Calculated properties

crystal & case & method & remark & result \\
\hline
clean Ru(0001) & tetrakis(dimethylamido)hafnium adsorbed on a full inhibitor layer of hexanethiol (bound by HexSH → C6H13S* + ½ H2; 5.7 per nm²), less one molecule per cell,, supercell area of 1.57 nm² & transition-state theory on r²SCAN+rVV10 & not checked against measurements; with estimated vibrations & log10 of the rate coefficient for molecular desorption in s⁻¹ at 150 °C 12.0 \\
clean Mo(110) & Mo(CO)6 adsorbed on a full inhibitor layer of bis(dimethylamino)dimethylsilane (bound by SiMe2(NMe2)2 → SiC6H17N2* + ½ H2; 2.0 per nm²), less one molecule per cell,, supercell area of 1.54 nm² & transition-state theory on optB88-vdW//r²SCAN+rVV10 & not checked against measurements; with estimated vibrations & log10 of the rate coefficient for molecular desorption in s⁻¹ at 150 °C 10.3; log10 of the rate coefficient for molecular desorption in s⁻¹ at 250 °C 12.3 \\
clean W(110) & H2O adsorbed on a full inhibitor layer of (dimethylamino)trimethylsilane (bound by SiMe3(NMe2) → SiC5H14N* + ½ H2; 2.0 per nm²), supercell area of 1.48 nm² & transition-state theory on r²SCAN+rVV10 & this method missed its lab check on layers' densities and losses & log10 of the rate coefficient for molecular desorption in s⁻¹ at 150 °C 12.6 \\
amorphous SiO2 with 4.1 OH per nm² & H2 adsorbed on a full inhibitor layer of 1,2,4-triazole (bound by triazole + OH* → C2H2N3* + H2O; 3.4 per nm²), 1.45 nm² cell & transition-state theory on HSE06-D3(BJ)//r²SCAN+rVV10 & r2SCAN+rVV10 missed its lab check on layers' densities and losses; one patch of a glass that a learned potential made; the slab has a lower form & log10 of the rate coefficient for molecular desorption in s⁻¹ at 150 °C 12.7; log10 of the rate coefficient for molecular desorption in s⁻¹ at 250 °C 12.8; log10 of the rate coefficient for molecular desorption in s⁻¹ at 350 °C 12.8; log10 of the rate coefficient for molecular desorption in s⁻¹ at 450 °C 12.9 \\
bare Co(0001) & bis(ethylcyclopentadienyl)ruthenium adsorbed on a full inhibitor layer of butanethiol (bound by BuSH → C4H9S* + ½ H2; 6.1 per nm²), 1.47 nm² cell & transition-state theory on optB88-vdW//r²SCAN+rVV10 & not checked against measurements; with estimated vibrations & log10 of the rate coefficient for molecular desorption in s⁻¹ at 150 °C 11.5; log10 of the rate coefficient for molecular desorption in s⁻¹ at 250 °C 12.8 \\
hydroxylated monoclinic ZrO2 (-111) surface with a bridging OH density of 4.5 nm⁻² & tetrakis(dimethylamido)hafnium adsorbed on a full inhibitor layer of (dimethylamino)trimethylsilane (bound by SiMe3(NMe2) + H* → SiC3H9* + C2H7N; 3.0 per nm²), supercell area of 1.33 nm² & transition-state theory on optB88-vdW//r²SCAN+rVV10 & not checked against measurements; with estimated vibrations & log10 of the rate coefficient for molecular desorption in s⁻¹ at 150 °C 9.5; log10 of the rate coefficient for molecular desorption in s⁻¹ at 250 °C 11.4; log10 of the rate coefficient for molecular desorption in s⁻¹ at 350 °C 12.6 \\
wz-CoO(0001) with 5.7 bridging OH nm⁻², as a model of the native oxide on cobalt & tricarbonyl(trimethylenemethane)ruthenium adsorbed on a full inhibitor layer of acetic acid (bound by AcOH + OH* → C2H3O2* + H2O; 5.7 per nm²), less one molecule per cell,, supercell area of 1.40 nm² & transition-state theory on rev-vdW-DF2//r²SCAN+rVV10 & not checked against measurements; this method nearly closes the oxide's gap; with estimated vibrations & log10 of the rate coefficient for molecular desorption in s⁻¹ at 150 °C 12.1 \\
H-passivated Si(100)-2×1 with each dimer atom bonded to one H & ethanol adsorbed, supercell area of 1.18 nm² & transition-state theory on r²SCAN+rVV10 & not checked against measurements & log10 of the rate coefficient for molecular desorption in s⁻¹ at 150 °C 12.8 \\